First-principles data

G0W0 from r2SCAN, before the exciton run on K2CdH4 (Pnma) finished: theoretical G0W0 band gap without excitonic effects = 6.35 eV
the study of doping limits (r2SCAN, against HSE06's band edges) run on Li6TaSb17O48 (P1) finished: p-type doping limit above the VBM = 1.68 eV
DFT-r2SCAN run on YCo (P63/mmc), H in an interstitial position (H_{i}) finished: H–host binding energy for a single guest atom = 1.00 eV, relaxation volume of one H interstitial = -1.7 Å^3, net cell magnetic moment change ΔM for one added H atom = 0.60 μ_B
DFT-r2SCAN run on W3Ga (P4/nmm) finished: average volume per atom = 15.6 A^3/atom
r2SCAN+rVV10 run on Pb2SnGeTe4 (Pm) finished: average volume per atom = 31.9 A^3/atom
DFT-r2SCAN run on Na3B3C20 (Pm-3n) finished: formation energy from the elements = 0.26 eV atom⁻¹
DFT-r2SCAN run on La2Hf3Te2 (I4/mmm) finished: shear modulus G = 37 GPa, Young's modulus E = 96 GPa
r2SCAN+rVV10 run on CsY14Zr7Ni14Si14Cl14 (P-3) finished: mass per unit volume = 4.16 g/cm^3, E_compound − E_competing phases = 32 meV atom⁻¹, cohesion energy = 5.45 eV atom⁻¹, total DOS at the Fermi energy = 0.37 per eV per atom
DFT-r2SCAN run on Sr4LaThW4N12 (Cmmm) finished: K0 = 164 GPa
DFT-r2SCAN run on YOsIr (Imma) finished: theoretical bandgap energy = 0.00 eV [lab value: YOsIr (phase not stated): band gap = 0 eV (a metal, no gap)]
r2SCAN, against HSE06's band edges run on BeGeN2 (Pmc21), Ga on Ge's site finished: gallium acceptor ionization energy = 0.45 eV, deepest defect energy level (above the VBM or below the CBM, whichever is closer) = 0.45 eV
DFT-r2SCAN run on TaW2Pt (P4/nmm), (001) facet finished: surface formation energy = 2.19 J/m2
GW (G0W0 from r2SCAN) run on Ac2O2S (P-3m1) finished: theoretical bandgap energy = 4.64 eV
DFT-r2SCAN run on B1 baria, (100) facet finished: r2SCAN-calculated energy of nondissociative adsorption of NH3 = -0.48 eV
DFT-r2SCAN run on WN (Pm-3m), (100) surface finished: r2SCAN-calculated energy of nondissociative adsorption of H2O = -0.98 eV
BEEF-vdW, on RPBE's structures run on La3SmInSbAs3 (P4/nmm), (001) facet, slab: large finished: E_ads(H) from BEEF-vdW = 0.82 eV, ΔE_CO* (BEEF-vdW) = -0.54 eV, ΔΔE_ads(H − CO) from DFT with BEEF-vdW = 1.36 eV
DFT-r2SCAN run on HfNiAl (Imma), (103) facet, non-spin-polarized finished: surface formation energy = 2.16 J/m2
r2SCAN+rVV10 run on Zn3BeTe4 (P63mc), (21-30) facet finished: surface formation energy = 0.42 J/m2
r2SCAN+rVV10 run on Cs3TaTe4 (Pnma), (010) facet finished: surface formation energy = 0.22 J/m2
DFT-r2SCAN run on strontium monoxide (P63/mmc) finished: mass per unit volume = 5.02 g/cm^3, E_compound − E_competing phases = 25 meV atom⁻¹, cohesion energy = 5.27 eV atom⁻¹ [lab value: SrO (Fm-3m): cohesive energy = 240 kcal/mol; SrO (rock-salt, Fm-3m): density = 5.1 g/cm³]
DFT-HSE06 run on FeSbO4 (P2/c) finished: theoretical direct band gap = 3.76 eV, mass per unit volume = 6.16 g/cm^3, E_compound − E_competing phases = 15 meV atom⁻¹ [lab value: FeSbO4 (rutile, P42/mnm): density = 6 g/cm³ (powder)]
RPBE run on Chevrel-phase Mo3S4, (10-11) facet finished: H adsorption energy (RPBE) = 0.20 eV, E_ads of OH (RPBE) = -0.03 eV, ΔE_H* − ΔE_OH* from RPBE = 0.23 eV
DFT-r2SCAN run on HfTi2VO6 (R3) finished: maximum local magnetic moment = 1.98 μ_B, net magnetization = 0.11 T, abs((N_↑ − N_↓)/(N_↑ + N_↓)) at EF = 100 %, energy advantage of parallel spin alignment over the best alternative arrangement = 19 meV per magnetic atom
DFT-HSE06 run on PbMg7S8 (F-43m) finished: theoretical band gap in the presence of spin-orbit coupling = 1.97 eV, mass per unit volume = 2.72 g/cm^3, E_compound − E_competing phases = 94 meV atom⁻¹